Simulation summary

crystal & case & theory & remark & transition level above valence band of 4H-SiC (+2/0) [eV] \\
\hline
Si dangling bond (backed by three C) with added SH near the interface of SiO2 on the polar faces of 4H-SiC (model 3) & 0.7 Å into the 4H-SiC from interface 1, the Si face, (0001), of 4H-SiC against SiO2 & DFT-r2SCAN & one site in one model; one charge is only metastable; a lower structure may be missing; the passivant also bonds to other atoms; its rebonding leaves an atom further out short of a bond; its depth differs with its charge; the same calculation in HSE06 missed its lab check & -0.68 \\